Simulation summary

baddeleyite-type HfO2, B dopant on a Hf site, spin magnetic moments of 2 and 1 μB in charge states +1 and 0, respectively by HSE06 hybrid DFT (remark: it has rearranged away from the named sites; the same atoms are lower as another defect; the host also self-traps holes; such energies were too low in their lab check) => vertical photoionization energy (hole release from charge +1) 1.77 eV
β-N4Si3 (P6_3/m, no. 176), C–H defect pair (C_Si–H_i), total magnetic moment 1 μB for q = -2 and 0 μB for q = -3, metastable configuration at q = -2 by DD-r2SCAN (remark: one charge is never the lowest (negative U); such values missed their lab check) => vertical photoionization energy (electron release from charge -3) 4.73 eV, vertical emission energy if radiative (hole capture at charge -3) 2.22 eV